Computed values

compound  system  functional  remark  reaction energy relative to isolated adsorbed species, without coadsorbate interactions [eV]
bond cleavage in CH$_{3}$CH$_{2}$I* to yield CH$_{2}$CH$_{2}$I* and H* on Ir(111) with an acetylacetonate adlayer of 3.1 ligands nm⁻²  1.61 nm² cell, acac: acetylacetonate  r²SCAN+rVV10//rev-vdW-DF2  not checked against measurements; the layer rearranges into a higher form than its reference, and a lower one may exist; an adsorbed state may be short-lived; the layer rearranges into a lower form than its reference; the layer has a lower arrangement that the search missed; the search may have missed a lower arrangement of the layer  -0.31
CH$_{2}$C* → CHC* + H* on Al/Cu-terminated η2-CuAl(001) (axes b < c < a)  -  r²SCAN+rVV10//rev-vdW-DF2  not checked against measurements  0.46